We ran DLPNO-CCSD(T)/CBS//B3LYP-D4 plus ωB97M-V/SMD solvation with no outer waters and a literature proton hydration energy on the aqueous equilibrium [Pt(OH)3(H2O)3]⁺ ⇌ [Pt(OH)4(H2O)2] + H⁺ (remark: the same calculation in ωB97M-V/SMD missed its lab check; the method's mean absolute error on like measurements is 4.4 log units) and found that its pKa at 25 °C is 2.2.

When atomic N adsorbed on Si(111), with one CH3 on each top Si atom (θ = 0.87 nm⁻²) is calculated with rev-vdW-DF2//r2SCAN+rVV10 (remark: not checked against measurements; a bond of the surface opens), the adsorption energy (negative if bound) is -4.10 eV and the adsorption energy (against half a free N2 molecule) is 1.05 eV.

We ran LAK on r2SCAN geometries on an O atom (bonded to 3 In and 1 Zn; 3.52 Å from the defect) at an O vacancy (charge +2; the missing O was bonded to 4 In; nearest metals In at 2.1 Å, In at 2.3 Å, In at 2.3 Å, In at 2.6 Å and Zn at 3.0 Å) in amorphous oxide of In and Zn in the atomic ratio 1:1 (remark: such values missed their lab check; a learned potential made the glass) and found that its quadrupole coupling C_Q of ¹⁷O is -2.46 MHz.

When Li on Al's site paired with one Al vacancy in Al3Li (Pm-3m) is calculated with RPBE (remark: not checked against measurements), the binding energy (positive if they attract) (Al vacancy and Li on Al's site) is 0.06 eV.